Simulation summary

When the etch step CF4(g) → CF3 (on 3 W) + F (on 1 W) (CF4 breaking its C-F bond) on W-terminated WC(0001) surface, free of adsorbates (0.88 nm² surface cell) is calculated with r2SCAN+rVV10, the interatomic F-C distance in the activated complex (bond cleaved by the reaction) is 2.02 Å and the lower bound on the imaginary frequency of the first-order saddle point is 306 cm^-1.